According to rVV10, a Ni-for-Zn substitution in tetragonal Mg3Sc2Au2Zn in #115 (1 in 4) has a substitution energy E_sub of 0.14 eV.
According to r2SCAN, a Pb-for-Nb substitution in D022 NbPd3 (1 in 9) has a substitution energy E_sub of 0.84 eV.
At the r2SCAN+rVV10 level, a Sb-for-Pb substitution (site 2 of 2) in hexagonal lead(II) oxide in #186 (1 in 16) shows a substitution energy E_sub of 0.82 eV.
At the PET-OMat-S (machine-learned potential) level, a Pt-for-Ir substitution in hexagonal Mg3Ir3ZnGa2 in #189 (1 in 9) shows a substitution energy E_sub of -0.59 eV.
According to r2SCAN, Sc substituting for Nb in NbW2 in Fd-3m (1 in 8) has a substitution energy E_sub of -0.78 eV.
According to HSE06, a Si-for-P substitution (site 3 of 4) in rhombohedral Ga2Al5P4As3 in #160 (1 in 16) (remark: doubtful: it includes the strain energy of another functional's geometry) has a substitution energy E_sub of 2.87 eV.
According to PBEsol, a Se-for-C substitution (site 2 of 2) in monoclinic Lu4B3C4 in #10 (1 in 16) has a substitution energy E_sub of 0.99 eV.
At the HSE06 level, Mn substituting for Cd (next to 3 S and 3 Se) in PbCd4S3Se2 in C2/m (1 in 12) shows a substitution energy E_sub of -0.76 eV.
At the rMS-RPBEl level, an Al-for-Ga substitution in hexagonal gallium(II) sulfide (1 in 16) (remark: doubtful: it includes the strain energy of another functional's geometry) shows a substitution energy E_sub of -0.63 eV.
According to r2SCAN, an In-for-Cr substitution (site 2 of 2) in trigonal TiCrN2 in #164 (1 in 12) (remark: not the ground state) has a substitution energy E_sub of 2.41 eV.
According to r2SCAN+SOC, a Bi-for-Sn substitution in hexagonal PtCuZn3Sn2 in #194 (1 in 12) (remark: doubtful: it includes the strain energy of another functional's geometry) has a substitution energy E_sub of 0.86 eV.
At the HSE06+D3(BJ) level, a Ge-for-Sn substitution in 2H-tin disulfide in #164 (1 in 9) (remark: doubtful: it includes the strain energy of another functional's geometry) shows a substitution energy E_sub of 0.84 eV.
According to PET-OMat-S (machine-learned potential), a Cd-for-Ga substitution in trigonal Sc3NiGa2Al3 in #157 (1 in 6) has a substitution energy E_sub of 1.30 eV.
According to LDA, Cd substituting for Zn (site 4 of 4) in Hg3Zn4Te7 in Cm (1 in 12) (remark: doubtful: it includes the strain energy of another functional's geometry) has a substitution energy E_sub of 0.05 eV.
At the r2SCAN level, a Nb-for-Hf substitution in tetragonal ScHfRuCo in #99 (1 in 8) shows a substitution energy E_sub of 0.72 eV.
According to MACE-MPA-0 (machine-learned potential), Ir substituting for Sn in Sn2TiO4 in P42/mbc (1 in 8) has a substitution energy E_sub of 3.98 eV.